First-principles data

Calculations on Cu2TiSe2Te (Imm2) (+3% biaxial strain parallel to (001), zero out-of-plane strain) with r²SCANh yield a calculated minimum vertical band gap of 1.391 eV.
Calculations on ordered Mo0.25W0.75Se1.75Te0.25 (P3m1) with HSE06+D3(BJ) yield a calculated minimum vertical band gap of 1.521 eV and a harmonic mean of the directional hole effective masses of 1.125 mₑ.
With PBEsol0, we obtain for SnGeO3 (R-3) (under uniaxial strain of +2% in the [11-20] direction) a calculated minimum vertical band gap of 4.503 eV.
Calculations on Zr2TiS2Se4 (P3m1) with HSE06+D3(BJ) yield a calculated minimum vertical band gap of 0.832 eV.
With HSE03, we obtain for S (P21/c) a calculated minimum vertical band gap of 3.139 eV.
With HSEsol, we obtain for anti-Ruddlesden-Popper Sr4Sb2O (I4/mmm) a calculated minimum vertical band gap of 1.602 eV.
With HSE06 hybrid DFT, we obtain for ZrMo2O8 (P-3m1) (-1% uniaxial strain along [11-20]) a calculated minimum vertical band gap of 4.562 eV.
With r²SCANh, we obtain for Li2HPS4 (P1) (under uniaxial strain of -2% in the [100] direction) a calculated minimum vertical band gap of 3.675 eV.
Calculations on the beryllium zinc mercury telluride BeZnHg3Te5 (Pm) (-1% equibiaxial strain in (001)) with DFT (PBEsol) (remark: doubtful: the gap is so narrow that the bands may be crossed or inverted) yield a calculated minimum vertical band gap of 0.031 eV.
Calculations on CH6N3O4Re (P-1) with r²SCAN-L yield a calculated minimum vertical band gap of 3.576 eV.
Calculations on ordered In0.875Ga0.125Se0.625S0.375 (P3m1) (external pressure of 3 GPa) with r²SCANh yield a calculated minimum vertical band gap of 1.348 eV.
Calculations on calcite-type InBO3 (under uniaxial strain of +2% in the [1-100] direction) with GW (G0W0@PBE) yield a calculated minimum vertical band gap of 5.142 eV.
With M06-2X, we obtain for hexagonal WSi2 (P6222) (under uniaxial strain of -1% in the [0001] direction) a calculated minimum vertical band gap of 3.344 eV and a median of the energy distribution of optical transitions of 6.757 eV.
Calculations on Hg2Cd4S3Se3 (P3m1) (+1.6% equibiaxial strain in (0001)) with GW (G0W0@r²SCAN) yield a calculated minimum vertical band gap of 0.742 eV.
Calculations on the cobalt rhodium bismuth sulfide CoRh3Bi4S4 (R3) with GW (G0W0@r²SCAN) yield a calculated minimum vertical band gap of 1.276 eV.
With HSE12s, we obtain for Mn2RuC6N6 (P-31m) a calculated minimum vertical band gap of 4.975 eV and a largest local magnetic moment (spin contribution) of 4.579 μB.